Simulation summary

Au5Zn2Al2 [C2/m, #12] by GAM -> density of states within about 0.2 eV of the Fermi level 0.253 states/eV per atom
(100) β-molybdenum monoboride surface [Cmcm, #63], 6.3 Å thick layer by r2SCAN+SOC -> density of states within about 0.2 eV of the Fermi level 0.582 states/eV per atom
(110) Sn4BiTe5 surface [I4/m, #87], 14.1 Å thick layer by BEEF-vdW (remark: doubtful) -> density of states within about 0.2 eV of the Fermi level 0.479 states/eV per atom
(10-10) Ca2HfIr3 surface [P63/mmc, #194], 4.9 Å thick layer by HSE06 -> density of states within about 0.2 eV of the Fermi level 0.577 states/eV per atom
(001) WMo2Si6 surface [Fmmm, #69], 20.3 Å thick layer by PBEsol -> density of states within about 0.2 eV of the Fermi level 0.276 states/eV per atom
Fr3Bi [Fm-3m], (110) surface, 9.9 Å film by PBEsol (remark: doubtful) -> density of states within about 0.2 eV of the Fermi level 0.659 states/eV per atom
Y6Al2C, thin film exposing the (111) face, ~11 Å thick, indexed on the ordered crystal's axes by r2SCAN -> density of states within about 0.2 eV of the Fermi level 0.620 states/eV per atom
(010) SnGe3 surface [Imm2, #44], 20.5 Å layer with hydrogen surface passivation by r2SCAN -> density of states within about 0.2 eV of the Fermi level 0.024 states/eV per atom
HfAuCuIn [F-43m, #216] by r2SCAN+SOC -> density of states within about 0.2 eV of the Fermi level 0.315 states/eV per atom, mean Fermi velocity 7.401 10⁵ m/s
(11-20) Co6Pd surface [R-3m, #166], 5.0 Å thick layer by r2SCAN -> density of states within about 0.2 eV of the Fermi level 0.832 states/eV per atom, spin polarisation near the Fermi level -64.13 %, largest spin moment on one atom 2.152 μB
Ti4IrCu, thin film exposing the (110) face, ≈8 Å thick, Cu → Li substitution at the outermost Cu sites by r2SCAN -> density of states within about 0.2 eV of the Fermi level 0.803 states/eV per atom, spin polarisation near the Fermi level 10.45 %, largest spin moment on one atom 1.147 μB
(110) TiTaWAl surface [P4mm, #99], 4.6 Å thick layer by HSE06 -> density of states within about 0.2 eV of the Fermi level 0.627 states/eV per atom
La6GaSn2, thin film exposing the (10-10) face, ~7 Å thick, indexed on the ordered crystal's axes, outermost La replaced by Sc by PBEsol+SOC -> density of states within about 0.2 eV of the Fermi level 1.140 states/eV per atom
(110) Mn2GaGe surface [I4mm, #107], 7.7 Å thick layer by PBEsol (remark: doubtful) -> density of states within about 0.2 eV of the Fermi level 0.554 states/eV per atom, spin polarisation near the Fermi level 19.82 %, largest spin moment on one atom 0.882 μB
(001) Ta2WMn surface [Pmma, #51], 8.8 Å thick layer by BEEF-vdW -> density of states within about 0.2 eV of the Fermi level 0.815 states/eV per atom
(010) Nb8Ir surface [Fmmm, #69], 9.7 Å thick layer by HSEsol -> density of states within about 0.2 eV of the Fermi level 0.711 states/eV per atom